Computed values

Pd5AuAl6 (space group P2/m, monoclinic) by HSE06 => computed band gap 0.00 eV
(110)-oriented Heusler HfPd2Al surface, 6.7 Å thick film by MGGAC => computed band gap 0.00 eV [measured: bulk HfPd2Al (L2_1, Fm-3m): band gap = 0 eV (a metal, no gap)]
(100)-oriented rubidium silver bismuth chloride surface (space group I4/m, tetragonal), 11.0 Å thick film by LDA => computed band gap 1.90 eV
(101)-oriented CuInSn surface (space group P4_2/mmc, tetragonal), 10.9 Å thick film by HSE12 => computed band gap 0.00 eV